Simulation summary

crystal; space group; method; average Bader charge of Ni [e]; average Bader charge of Si [e]
Ni5Si2; C2/c; r²SCAN; -0.22; 0.54